| Formula | Space group | System | Functional | Remark | Result |
|---|---|---|---|---|---|
| VTi3O8 | Cm | - | MACE-MPA-0 (machine-learned potential) | without LO-TO splitting | highest Γ-point phonon frequency 807 1/cm |
| vacancy-ordered double perovskite PbCs2Cl6 | Fm-3m | - | GGA-PBE | doubtful | harmonic average of the effective mass of holes over crystal directions 2.103 m_e |
| Cd6SeTe5 | P3m1 | - | GGA-PBEsol | - | V/N 33.3 Å3/atom |
| Lu2InGaO6 | P-3m1 | - | GGA-PBE | - | effective mass of electrons 0.22 m_e |
| CrTi2N3 | P-3m1 | with the lattice vectors of Ti2MoN3 | r²SCAN | - | calculated band gap 0.00 eV |
| Mo2O3S3 | C2/m | at p = 7.5 GPa | GGA-PBEsol | - | V/N 17.7 Å3/atom |
| In3Al2BN6 | Cm | - | optB88-vdW | doubtful: it includes the strain energy of another functional's geometry | ΔHf -0.47 eV per atom |
| ScSbSeTe2 | - | 2D slab, with the lattice vectors of AsSbSeTe2 | LDA | - | CBM depth below vacuum 4.46 eV |